{"formula": "Sn2AgAuCo", "sg": "No. 156", "case": "(11-20) slab, 4.3 Å slab", "xc": "GGA-PBEsol", "remark": "doubtful: the cells may differ in a second way, such as a distortion that only some of them made, so their differences needn't come from the stated change", "workfunction [eV]": 4.2}